Crystal & Theory & Energy of formation [eV per atom] \\
\hline
collapsed tetragonal CaFe2As2 & vdW-DF & -0.4 \\